Computed values

Within PET-OMAD-S (machine-learned potential), Mg2SeTe [P3m1] is found to have a ΔEf of -1.00 eV/atom.
Within HSE06, Cd2Sn2S3Se [R3m] is found to have a ΔEf of -0.49 eV/atom.
CoMo2Nb3 [P4/mmm] was studied in GGA-PBEsol, where its lowest zone-center optical phonon frequency (negative if imaginary) equals 74.70 cm^-1.
Zn2Ag2CaBa [P-3m1] was studied in optB88-vdW, where its lowest zone-center optical phonon frequency (negative if imaginary) equals 64.90 cm^-1.